Calculated properties

ordered Sr0.8Ba0.2O (I4/m, No. 87); r2SCAN (remark: without LO-TO splitting); highest optical phonon frequency at Γ: 362 1/cm
SnCdRb2Te4 (I-42m, No. 121); PBEsol; effective mass of electrons: 0.30 m₀
C9H7P3 (P-1, No. 2), +1% biaxial strain in the (001) plane; r2SCAN+D3(BJ); direction-averaged hole mass m_h (harmonic mean): 2.035 m₀; strain energy E_s: 0.107 meV per atom; average in-plane stress (tensile positive): 0.150 GPa
Sr3BaSeTe3 (Amm2, No. 38), +2% biaxial strain in the (010) plane, other dimensions held; PET-OMAD-S (machine-learned potential); strain energy E_s: 7.810 meV per atom; average in-plane stress (tensile positive): 1.657 GPa
carbonyl sulfide (COS) (R3m, No. 160), at 1 GPa; HSE06+D3; a: 6.013 Å; c: 5.739 Å; ρ_calc: 1.665 g/cc; avg. NN distance r_NN: 1.289 Å; min. C–1NN distance: 1.161 Å; longest C–neighbour distance in the first coordination sphere: 1.161 Å; vs experiment: COS (F0_2, R3m) at ambient pressure: a = 6.21, c = 5.87 Å (below 135 K)
Ni5Hf4Y (P4/mmm, No. 123); MVS; N(E) within ~0.2 eV of E_F: 0.782 states/eV per atom
Co3Fe2Ge (P-3m1, No. 164); MS1; magnetization M: 1.80 μ_B/atom
Fe5PtNi2 (I4/mmm); HSE06; calculated E_gap: 0.00 eV
SnFr2H6 (P-3m1, No. 164); PBEsol; C13: 10.24 GPa; C33: 20.11 GPa; C44: 11.84 GPa; Hill-averaged Poisson ratio: 0.242; aggregate compressional wave velocity V_P: 2.325 km/s; transverse elastic wave velocity in the polycrystal: 1.356 km/s
AgCr3S8 (C2/m, No. 12); r2SCAN; N(E) within ~0.4 eV of E_F: 0.297 states/eV per atom; near-E_F spin polarization: 54.89 %; maximum site-projected spin moment: 2.855 Bohr magnetons
GaZr6Si (P-6m2, No. 187); TM; ΔH_f: -0.40 eV atom⁻¹
ScCsS2 (P63/mmc, No. 194); PBEsol; ΔH_f: -1.78 eV atom⁻¹
Ti6ScInN2 (P4/mmm); PBEsol; volume per atom: 14.6 Å³/atom
Cd2Ta5C3 (R-3m, No. 166); PET-OMAD-S (machine-learned potential) (remark: without LO-TO splitting); highest optical phonon frequency at Γ: 723 1/cm
MoCu4 (I4/m); PBEsol; ΔH_f: 0.31 eV atom⁻¹
C4H24Cl2N8NiO8Se4 (P-1), on the lattice of C4H24Cl2N8NiO8S4; rVV10 (remark: doubtful); effective mass of electrons: 2.76 m₀
L10 iron palladium; PBEsol; calculated E_gap: 0.00 eV
Mg2Ge3 (C2/m, No. 12); PBEsol; volume per atom: 19.0 Å³/atom
NbTlOBr4 (C2, No. 5), -0.8% biaxial strain in the (010) plane; rev-vdW-DF2; effective mass of electrons: 0.84 m₀
PdNbTa (P4/nmm, No. 129), -3% biaxial strain in the (001) plane; SCAN+rVV10; N(E) within ~0.2 eV of E_F: 0.682 states/eV per atom
hexagonal tricobalt nitride, -1% biaxial strain in the (11-20) plane; r2SCAN; magnetization M: 0.92 μ_B/atom
B2PAs (R3m), +1.2% biaxial strain in the (10-10) plane; PBEsol; effective mass of electrons: 0.30 m₀
zirconium molybdate (ZrMo2O8) (P-3m1, No. 164), -1% uniaxial strain along [11-20]; rev-vdW-DF2; calculated direct band gap: 3.136 eV
TaLaBa2O6 (R-3, No. 148), -1.5% biaxial strain in the (11-20) plane; HSE06+BSE (remark: doubtful: the cells may differ in a second way, such as a distortion that only some of them made, so their differences needn't come from the stated change); exciton binding energy (lowest direct state): 0.612 eV